Relaxed structures from a DFT study of an extra B atom in amorphous Ta2N

They can include metastable forms, forms that only their symmetry keeps from distorting, and reference structures, such as a clean host or a free molecule. Many lattices were held, and may come from another functional. Learned potentials proposed many of the starting structures, and made any amorphous part.

A cell of the glass with one added B atom (1 B, 36 N and 72 Ta atoms), relaxed in r2SCAN:
109
Lattice="11.782 -0.0307 0.1631 -0.0304 11.4613 0.0412 0.1618 0.0413 11.2557" pbc="T T T"
Ta 4.777 3.205 0.192
Ta 5.36 0.277 0.273
Ta 1.861 2.441 0.271
Ta 1.944 7.057 0.393
Ta 10.603 2.329 0.474
Ta 3.447 9.472 0.492
Ta 0.341 4.667 0.719
Ta 6.356 9.025 0.684
N 6.246 6.579 0.922
Ta 9.15 9.554 0.974
Ta 7.485 2.401 1.065
Ta 10.836 7.281 1.393
Ta 0.694 11.323 1.533
B 7.29 11.079 1.593
N 5.489 1.92 1.686
Ta 3.059 4.802 1.723
Ta 9.41 4.675 1.933
Ta 3.457 0.917 2.211
Ta 4.493 7.298 2.16
N 11.131 1.391 2.312
N 2.882 2.862 2.309
Ta 7.724 7.099 2.347
N 2.527 10.478 2.328
Ta 9.166 0.68 2.414
N 2.516 6.649 2.528
Ta 5.782 4.968 2.667
N 9.522 8.28 2.654
Ta 1.782 8.589 2.748
N 11.212 4.164 2.847
N 6.112 8.594 2.751
Ta 0.89 2.761 2.866
Ta 0.602 5.923 3.205
Ta 4.582 9.985 3.244
Ta 6.184 0.875 3.345
Ta 10.946 9.475 3.591
Ta 7.714 9.845 3.606
N 8.773 5.177 3.82
Ta 7.598 3.375 4.041
N 9.531 10.894 4.176
Ta 11.19 0.807 4.322
Ta 3.61 3.249 4.267
N 5.604 3.389 4.324
Ta 9.914 6.938 4.346
Ta 1.631 10.686 4.345
Ta 3.166 6.238 4.496
N 7.922 7.699 4.494
Ta 5.855 7.668 4.675
Ta 10.294 3.936 4.789
N 0.129 2.589 5.002
Ta 3.895 0.629 5.083
Ta 8.519 0.99 5.213
N 11.413 5.811 5.33
N 10.483 8.588 5.494
Ta 7.869 5.794 5.615
Ta 1.086 4.386 5.769
Ta 0.661 7.784 5.753
N 3.229 4.542 5.932
Ta 5.359 4.963 5.921
Ta 3.436 9.011 5.881
Ta 6.172 10.463 6.045
N 4.438 7.038 6.059
Ta 1.448 1.278 6.183
Ta 5.924 1.956 6.181
N 2.496 10.912 6.34
N 8.272 10.504 6.402
Ta 10.488 10.52 6.436
Ta 8.469 8.434 6.501
Ta 8.105 3.396 6.997
Ta 10.773 2.219 7.079
Ta 10.496 5.528 7.29
N 1.207 2.931 7.39
Ta 3.084 6.126 7.444
N 2.004 8.15 7.4
N 11.774 0.326 7.562
Ta 3.393 3.06 7.599
N 4.753 9.523 7.639
Ta 4.009 0.064 7.731
Ta 5.747 7.641 7.675
N 6.16 0.384 7.805
Ta 1.199 10.158 7.818
Ta 8.315 0.54 7.861
N 7.693 8.116 8.321
Ta 8.081 6.069 8.508
Ta 5.545 4.868 8.734
Ta 0.685 7.158 8.805
Ta 0.47 4.085 8.853
N 7.409 3.996 9.025
Ta 6.226 2.093 9.143
Ta 3.23 8.69 9.138
Ta 9.465 8.789 9.316
Ta 9.287 2.936 9.411
N 4.392 3.295 9.394
Ta 6.13 10.282 9.363
Ta 11.179 0.431 9.513
Ta 2.851 4.838 9.965
Ta 2.605 0.031 10.091
N 5.223 8.586 10.148
N 0.879 5.746 10.288
Ta 10.137 5.743 10.35
N 10.871 7.658 10.414
N 7.933 9.509 10.501
Ta 8.446 0.194 10.612
N 10.326 10.39 10.637
Ta 4.873 6.653 10.722
Ta 0.447 9.305 10.72
N 0.661 1.117 10.841
Ta 7.305 4.993 11.075
N 3.741 1.415 11.256
N 9.105 3.864 11.366

A cell of the glass after its guest was taken out (36 N and 72 Ta atoms), relaxed in r2SCAN:
108
Lattice="11.782 -0.0307 0.1631 -0.0304 11.4613 0.0412 0.1618 0.0413 11.2557" pbc="T T T"
Ta 5.309 0.294 0.173
Ta 4.77 3.21 0.197
Ta 1.861 2.419 0.269
Ta 1.964 7.058 0.398
Ta 10.576 2.295 0.479
Ta 6.35 8.84 0.64
Ta 3.451 9.499 0.561
Ta 0.345 4.634 0.72
Ta 7.473 2.425 1.044
N 6.246 6.613 0.974
Ta 9.226 9.472 0.96
Ta 10.898 7.228 1.358
Ta 0.686 11.331 1.527
N 5.517 1.831 1.649
Ta 3.06 4.804 1.735
Ta 9.436 4.691 1.927
Ta 9.045 0.477 2.247
Ta 3.5 0.902 2.198
Ta 4.47 7.331 2.187
N 11.025 1.318 2.271
N 2.914 2.848 2.289
N 2.534 10.475 2.34
Ta 7.746 7.177 2.422
N 2.51 6.651 2.537
N 9.626 8.193 2.617
Ta 5.766 5.039 2.697
Ta 0.893 2.726 2.834
Ta 1.78 8.589 2.789
N 6.176 8.651 2.767
N 11.215 4.144 2.854
Ta 0.609 5.89 3.213
Ta 4.625 9.993 3.302
Ta 6.163 0.902 3.412
Ta 10.944 9.476 3.579
N 8.765 5.236 3.792
Ta 7.668 9.919 3.827
Ta 7.568 3.436 4.041
N 9.568 10.931 4.143
Ta 11.152 0.861 4.271
Ta 3.586 3.266 4.264
N 5.579 3.397 4.325
Ta 1.623 10.719 4.336
Ta 9.95 6.949 4.359
Ta 3.155 6.25 4.514
N 7.946 7.766 4.522
Ta 5.851 7.686 4.7
Ta 10.27 3.942 4.788
N 0.128 2.606 4.998
Ta 3.894 0.648 5.107
Ta 8.5 1.043 5.178
N 11.415 5.806 5.341
N 10.486 8.599 5.491
Ta 7.865 5.828 5.612
Ta 1.075 4.384 5.787
Ta 0.656 7.787 5.779
N 3.221 4.549 5.943
Ta 5.354 4.969 5.918
Ta 3.383 8.997 5.883
N 4.439 7.05 6.076
Ta 6.06 10.448 6.101
N 8.176 10.46 6.145
Ta 1.429 1.287 6.176
Ta 5.926 1.977 6.219
Ta 10.481 10.545 6.365
N 2.498 10.93 6.351
Ta 8.485 8.438 6.54
Ta 8.1 3.408 6.986
Ta 10.758 2.224 7.065
Ta 10.497 5.526 7.304
N 1.204 2.929 7.399
N 2.009 8.153 7.43
N 11.746 0.323 7.536
Ta 3.091 6.131 7.46
Ta 3.39 3.063 7.6
N 4.704 9.539 7.638
Ta 5.738 7.658 7.745
Ta 3.993 0.085 7.777
N 6.177 0.385 7.798
Ta 8.329 0.509 7.805
Ta 1.183 10.169 7.795
N 7.694 8.127 8.379
Ta 8.078 6.07 8.5
Ta 5.545 4.854 8.736
Ta 0.688 7.148 8.812
Ta 0.467 4.069 8.875
N 7.416 4.001 9.027
Ta 6.274 2.078 9.163
Ta 3.233 8.708 9.154
Ta 9.459 8.79 9.312
Ta 9.278 2.933 9.413
N 4.399 3.293 9.403
Ta 6.199 10.262 9.359
Ta 11.213 0.424 9.506
Ta 2.856 4.844 9.968
N 5.317 8.491 10.004
Ta 2.553 11.466 10.155
N 0.884 5.737 10.302
Ta 10.131 5.732 10.328
N 10.873 7.646 10.401
Ta 8.549 0.23 10.573
N 7.922 9.621 10.589
N 10.367 10.357 10.612
Ta 4.867 6.637 10.728
Ta 0.456 9.289 10.741
N 0.658 1.098 10.847
Ta 7.304 4.997 11.089
N 3.752 1.417 11.211
N 9.121 3.886 11.356

A cell of the glass with one added B atom (1 B, 36 N and 72 Ta atoms), relaxed in r2SCAN:
109
Lattice="11.5272 -0.1312 -0.1711 -0.134 11.6302 0.1434 -0.1839 0.1497 11.1985" pbc="T T T"
N 4.165 2.068 0.046
Ta 10.633 3.873 0.136
N 0.534 0.21 0.183
Ta 1.806 2.001 0.196
Ta 11.083 6.822 0.427
N 8.558 3.662 0.508
Ta 6.753 7.891 0.516
Ta 4.381 6.303 0.598
N 5.132 4.398 0.753
Ta 1.789 5.031 0.872
N 8.921 7.542 0.917
Ta 2.214 8.285 0.857
Ta 5.738 1.037 1.01
Ta 10.614 1.148 1.115
Ta 4.644 10.02 1.059
N 0.193 8.714 1.36
N 2.629 10.292 1.63
Ta 8.645 5.559 1.661
Ta 3.752 3.226 1.786
N 4.083 7.941 1.894
Ta 8.304 11.327 1.902
Ta 0.577 10.649 2.067
Ta 8.108 2.539 2.28
N 10.407 3.095 2.292
Ta 5.937 4.739 2.714
Ta 8.461 8.552 2.695
Ta 3.105 0.33 2.802
N 6.988 0.845 2.782
N 2.175 4.244 2.843
Ta 0.884 2.566 3.008
Ta 0.123 5.129 3.134
Ta 3.224 6.095 3.064
Ta 5.846 7.69 3.319
Ta 0.553 7.835 3.285
Ta 6.127 10.523 3.347
N 7.981 4.396 3.47
N 11.153 9.75 3.501
Ta 3.289 9 3.56
Ta 5.383 1.861 3.65
Ta 10.485 0.081 3.977
N 8.467 10.466 4.024
Ta 9.718 3.39 4.366
Ta 8.158 6.276 4.442
N 3.963 7.388 4.631
N 3.672 1.356 4.667
N 11.305 1.881 4.726
Ta 3.225 3.671 4.656
Ta 7.678 0.738 4.981
Ta 10.038 8.873 5.013
Ta 1.197 10.038 5.096
Ta 6.754 3.568 5.261
Ta 4.256 10.988 5.276
Ta 1.709 1.163 5.373
Ta 1.958 6.315 5.364
N 0.449 7.936 5.418
Ta 5.079 5.821 5.459
N 6.44 7.434 5.506
Ta 10.649 6.149 5.82
Ta 7.304 9.289 5.761
N 8.423 2.536 5.966
N 2.937 9.386 5.976
Ta 0.542 3.779 6.155
N 4.797 3.937 6.232
N 2.487 2.838 6.539
Ta 10.165 1.618 6.642
Ta 4.54 1.831 6.553
N 9.282 9.896 6.553
Ta 4.54 8.282 6.69
Ta 11.26 10.696 7.115
Ta 7.477 6.524 7.207
Ta 9.039 4.146 7.331
Ta 1.47 8.098 7.363
Ta 3.045 4.664 7.454
B 0.97 5.727 7.492
Ta 5.73 11.018 7.538
Ta 2.701 10.827 7.643
Ta 7.26 1.829 7.79
Ta 9.456 8.407 7.972
Ta 8.525 11.039 8.026
N 0.12 2.471 8.062
Ta 5.858 4.08 8.098
Ta 2.109 1.726 8.305
N 3.373 7.524 8.269
N 9.153 1.444 8.659
Ta 10.7 6.11 8.667
Ta 6.769 8.869 8.888
N 1.074 11.414 8.877
N 7.08 5.478 9.04
N 9.951 4.231 9.143
Ta 5.048 6.513 9.061
N 10.218 10.373 9.186
Ta 11.025 0.841 9.329
Ta 0.736 3.956 9.32
Ta 4.604 1.284 9.47
N 6.582 2.774 9.603
Ta 3.825 9.095 9.597
Ta 0.486 9.29 9.577
Ta 2.087 6.617 9.692
N 10.244 7.879 9.86
Ta 8.268 6.799 10.089
Ta 3.595 4.07 10.204
Ta 6.595 11.194 10.422
N 0.294 5.651 10.539
Ta 8.278 1.982 10.558
N 5.579 9.454 10.668
Ta 9.06 9.562 10.809
Ta 2.127 11.205 10.752
Ta 6.611 4.556 10.898
N 8.701 11.61 11.115

A cell of the glass after its guest was taken out (36 N and 72 Ta atoms), relaxed in r2SCAN:
108
Lattice="11.5272 -0.1312 -0.1711 -0.134 11.6302 0.1434 -0.1839 0.1497 11.1985" pbc="T T T"
N 4.186 2.055 0.067
Ta 10.585 3.921 0.106
N 0.53 0.22 0.197
Ta 1.824 1.977 0.234
Ta 11.117 6.826 0.379
N 8.524 3.634 0.521
Ta 6.789 7.797 0.457
Ta 4.385 6.292 0.613
N 5.133 4.384 0.755
Ta 1.781 4.977 0.904
N 8.955 7.506 0.862
Ta 2.216 8.296 0.862
Ta 5.736 0.993 1.035
Ta 10.616 1.181 1.141
Ta 4.662 9.964 1.056
N 0.195 8.722 1.353
N 2.647 10.29 1.636
Ta 8.665 5.544 1.665
Ta 3.761 3.222 1.812
N 4.058 7.924 1.908
Ta 8.32 11.314 1.906
Ta 0.59 10.671 2.059
Ta 8.098 2.526 2.305
N 10.399 3.122 2.301
Ta 8.453 8.536 2.649
Ta 5.915 4.761 2.723
Ta 3.093 0.335 2.826
N 6.993 0.832 2.805
N 2.167 4.252 2.893
Ta 0.878 2.594 3.043
Ta 0.051 5.162 3.07
Ta 3.204 6.1 3.062
Ta 5.835 7.692 3.276
Ta 0.536 7.867 3.28
Ta 6.128 10.521 3.364
N 7.959 4.405 3.467
N 11.16 9.791 3.486
Ta 3.29 9.028 3.566
Ta 5.38 1.875 3.676
Ta 10.49 0.12 4.006
N 8.485 10.466 4.024
Ta 9.694 3.399 4.393
Ta 8.151 6.293 4.423
N 3.943 7.395 4.63
N 3.663 1.392 4.693
Ta 3.211 3.689 4.71
N 11.316 1.934 4.763
Ta 7.684 0.769 4.992
Ta 10.02 8.925 4.97
Ta 1.193 10.061 5.091
Ta 6.747 3.588 5.276
Ta 4.26 11.018 5.289
Ta 1.696 1.203 5.403
Ta 5.063 5.831 5.449
Ta 1.976 6.378 5.351
N 0.444 7.987 5.407
N 6.417 7.459 5.457
Ta 10.673 6.155 5.645
Ta 7.298 9.299 5.744
N 2.953 9.407 5.944
N 8.416 2.577 6.016
Ta 0.506 3.864 6.22
N 4.744 3.977 6.28
Ta 4.493 1.86 6.588
N 2.46 2.893 6.581
N 9.282 9.87 6.572
Ta 10.151 1.642 6.68
Ta 4.542 8.311 6.689
Ta 11.247 10.699 7.119
Ta 7.398 6.541 7.157
Ta 9.009 4.266 7.32
Ta 1.477 8.113 7.354
Ta 2.917 4.855 7.521
Ta 2.702 10.816 7.637
Ta 5.741 11.028 7.559
Ta 7.267 1.835 7.802
Ta 9.484 8.3 7.906
Ta 8.531 11.006 8.047
N 0.093 2.465 8.117
Ta 5.794 4.07 8.107
N 3.324 7.318 8.18
Ta 2.107 1.733 8.315
Ta 10.995 6.077 8.451
N 9.133 1.414 8.693
Ta 6.786 8.831 8.866
N 1.081 11.414 8.883
N 7.091 5.428 8.993
Ta 5.078 6.509 9.059
N 9.898 4.39 9.168
N 10.242 10.332 9.194
Ta 11.009 0.819 9.357
Ta 0.741 3.907 9.406
Ta 4.615 1.243 9.5
Ta 0.518 9.263 9.549
N 6.589 2.776 9.598
Ta 3.821 9.038 9.572
Ta 2.133 6.63 9.802
N 10.294 7.756 9.769
Ta 8.373 6.682 9.996
Ta 3.608 4.052 10.218
Ta 6.609 11.133 10.436
N 0.339 5.646 10.528
Ta 8.241 1.944 10.583
N 5.585 9.389 10.653
Ta 2.158 11.198 10.746
Ta 9.081 9.508 10.777
Ta 6.61 4.556 10.888
N 8.71 11.563 11.127

A cell of the glass with one added B atom (1 B, 36 N and 72 Ta atoms), relaxed in r2SCAN:
109
Lattice="11.5952 0.0112 0.1437 0.0127 11.5735 0.2392 0.1393 0.2396 11.2834" pbc="T T T"
Ta 4.652 2.829 0.263
N 1.576 6.445 0.307
Ta 6.453 5.429 0.435
Ta 11.204 7.327 0.492
Ta 3.711 10.262 0.518
Ta 0.821 10.28 0.568
Ta 6.415 9.938 0.747
N 6.463 1.755 0.829
Ta 3.517 5.595 0.877
Ta 9.464 9.832 0.965
N 9.327 7.639 1.23
Ta 2.339 1.284 1.304
Ta 1.055 4.176 1.331
N 10.767 5.133 1.502
N 5.095 4.401 1.688
Ta 7.992 0.573 1.877
Ta 1.898 7.671 1.935
N 0.496 2.275 2.028
Ta 8.647 5.426 1.976
Ta 7.444 7.862 1.959
Ta 4.917 0.715 2.191
Ta 9.946 2.977 2.216
Ta 4.553 8.008 2.298
Ta 6.768 3.143 2.43
N 7.956 9.972 2.517
Ta 11.35 0.35 2.769
Ta 3.869 3.354 3.135
Ta 11.545 9.066 3.121
Ta 2.748 10.336 3.134
Ta 5.861 5.673 3.323
N 8.232 2.125 3.43
Ta 10.974 5.934 3.48
Ta 6.121 9.996 3.62
N 6.429 7.709 3.712
Ta 2.108 5.366 3.901
N 0.94 7.296 3.864
N 9.918 7.948 3.893
N 2.147 3.165 4.231
N 5.604 3.868 4.25
N 4.247 9.066 4.189
Ta 2.498 1.106 4.348
Ta 0.128 3.124 4.349
Ta 9.147 9.922 4.265
Ta 8.603 3.965 4.52
Ta 9.434 1.145 4.678
Ta 8.31 6.915 4.704
Ta 2.376 8.242 5.018
N 0.347 5.116 5.069
N 2.462 10.507 5.331
Ta 0.417 10.739 5.252
Ta 5.363 7.734 5.451
Ta 5.436 2.365 5.553
Ta 11.058 7.946 5.662
N 10.157 2.8 5.778
Ta 4.235 5.193 5.752
Ta 4.478 10.816 5.841
N 8.375 11.286 5.803
N 3.766 1.2 5.968
N 7.295 2.872 6.409
Ta 2.565 3.021 6.375
Ta 10.264 5.319 6.431
Ta 7.097 9.779 6.432
Ta 6.951 5.165 6.628
Ta 1.561 5.782 6.764
Ta 11.547 1.433 6.961
N 5.078 9.123 7.066
N 5.26 6.39 7.201
Ta 7.334 0.677 7.33
Ta 9.821 10.663 7.271
Ta 9.043 7.957 7.497
Ta 1.037 8.936 7.517
Ta 9.102 3.057 7.649
N 9.49 1.033 7.736
Ta 3.593 7.646 7.827
N 0.289 10.932 7.753
Ta 4.167 1.125 7.993
N 1.84 1.818 7.996
Ta 6.522 7.766 8.248
Ta 0.411 3.651 8.348
Ta 6.277 3.029 8.41
N 1.567 7.117 8.457
N 2.774 9.518 8.527
N 10.153 4.694 8.566
Ta 11.092 6.7 8.784
Ta 4.822 10.166 8.908
Ta 8.187 5.328 9.031
Ta 1.902 11.338 9.104
Ta 5.063 5.464 9.193
Ta 7.842 10.023 9.415
N 4.756 2.126 9.686
Ta 10.828 9.58 9.689
Ta 9.313 0.8 9.778
Ta 2.621 2.602 9.866
Ta 1.973 5.569 9.855
N 3.725 6.963 9.938
N 6.51 4.253 10.14
Ta 6.272 0.809 10.253
N 3.646 4.449 10.409
Ta 2.364 8.506 10.353
B 0.828 3.684 10.527
Ta 8.707 7.624 10.536
N 1.873 0.778 10.711
Ta 5.445 7.958 10.725
Ta 10.533 4.804 10.779
N 10.88 11.344 10.937
Ta 8.155 3.168 11.116
N 8.564 5.413 11.117
N 8.105 11.344 11.3
Ta 11.496 1.75 11.416
